- AlN (space group F-43m), (110) surface, 6.2 Å film: PBE+D3(BJ) valence band maximum below the vacuum level 5.7 eV; vs measured: AlN (P63mc): ionisation energy = 9.5 eV (air-exposed epitaxial film, unchanged after sputter and anneal, synchrotron ARUPS)
- α-quartz SiO₂(0001) slab (space group P3₁21, #152), 7.4 Å slab: BLYP valence band maximum below the vacuum level 8.3 eV; vs measured: SiO2 (amorphous): ionisation energy = 9.4 eV
- In₂SeS (space group P3̄m1, #164), isolated sheet, N = 3 layers: PBE+D3(BJ)-ATM (remark: doubtful) valence band maximum below the vacuum level 5.9 eV
- MoO2Br2 (space group Cc), sheet, 1 layer: rev-vdW-DF2 valence band maximum below the vacuum level 7.0 eV
- 2H-GaS, isolated sheet, N = 2 layers: LDA valence band maximum below the vacuum level 6.1 eV; vs measured: GaS (P63/mmc): ionisation energy = 6.5 eV
- GePtS₂Se₂, isolated sheet: HSE06 valence band maximum below the vacuum level 6.5 eV
- alpha-quartz GeO₂(0001) slab (space group P3₂21, #154), 9.5 Å slab: PBE valence band maximum below the vacuum level 8.2 eV
- BiLiO₃(112̄0) slab (space group R3̄c, #167), 5.5 Å slab: PBE valence band maximum below the vacuum level 7.0 eV